Simulation summary

pristine GaN(10-10), surface N atom (bonded to 3 Ga, and to Mg of the adsorbate; 0.1 Å above the adsorbate-free surface's top heavy atom) beside intact adsorbed MgCp2, adsorption density 1.01 nm⁻² | PBEsol ΔSCF on r2SCAN+rVV10 geometries (remark: its lab check passed, but had no case like this; partly dissociated, with a bond stretched by over 18%) | N 1s binding energy (referenced to the vacuum level of the adsorbate-free surface, calibrated to one measured line): 401.86 eV | EB(N 1s) − EB(substrate N 1s): -0.22 eV
β-Si3N4(0001) with 6.0 NH2 and 6.0 NH per nm², surface N atom (bonded to H and Si, and to Si of the adsorbate; donating an H bond to N; level with the adsorbate-free surface's top heavy atom) beside the adsorbed product of the step N-SiH2Cl* + N2H4 → N-SiH2(NHNH2)* + HCl (earlier: SiH2Cl2 binds at N-H and loses Cl as HCl), coverage 0.67 per nm² | HSE06 ΔSCF on r2SCAN+rVV10 geometries (remark: its lab check passed, but had no case like this; the product may have lower forms) | N 1s binding energy (referenced to the vacuum level of the adsorbate-free surface, calibrated to one measured line): 401.49 eV | EB(N 1s) − EB(substrate N 1s): 1.06 eV
amorphous HfO2/amorphous SiO2 stack sandwiched between TiN(001) electrodes with 1.7 additional oxygen atoms/nm², added N atom (bonded to 1 Si at 1.67 Å and 1 Ti at 1.72 Å with an angle of 157°; 2.1 Å into the amorphous SiO2 from the electrode's outer plane) at N on O's site (2.1 Å into the amorphous SiO2 from the electrode's outer plane) in a stack | LAK ΔSCF on r2SCAN geometries (remark: atoms' shifts narrowly missed their lab check; one small model of the interface; the stack has a lower, rebuilt form) | Fermi-level-referenced N 1s binding energy (calibrated with one measured line): 395.20 eV | N 1s XPS chemical shift from the mean line of the electrode interior in the defect-free stack: -1.91 eV
TaN(100) (cubic, clean, distorted), surface N atom (bonded to 4 Ta, and to B of the adsorbate; 0.3 Å above the adsorbate-free surface's top heavy atom) beside intact adsorbed BF3, adsorption density 0.65 nm⁻² | r2SCAN ΔSCF on r2SCAN+rVV10 geometries (remark: its lab check passed, but had no case like this; the thin slab distorts; the surface is metastable, as it has a lower form; the slab is probably too thin, so it may be 0.4 eV off) | N 1s core-level binding energy relative to EF (calibrated against one experimental peak): 397.79 eV | EB(N 1s) − EB(substrate N 1s): -0.64 eV | initial-state N 1s chemical shift referenced to the substrate signal: -1.02 eV | final-state contribution to the N 1s core-level shift relative to the substrate peak: 0.38 eV